First-principles data

compound & symmetry & method & remark & formation enthalpy [eV/atom] \\
\hline
NbAu$_4$Ag & P4/mmm & PBEsol & - & -0.11 \\
ordered TiI₂.₅Br₀.₅ & Amm2 & r²SCAN+D3(BJ) & doubtful: it includes the strain energy of another functional's geometry & -1.28 \\